Y5GeSe4 [Immm] was studied in r2SCAN, where its bandwidth of hyperbolic dispersion equals 0.00 eV and its absorptive part ε2 of the interband dielectric function averaged from 800 to 2500 nm equals 5.6. Within r2SCAN, La3IrZn [Fmmm] is found to have a bandwidth of hyperbolic dispersion of 0.00 eV and an absorptive part ε2 of the interband dielectric function averaged from 800 to 2500 nm of 49.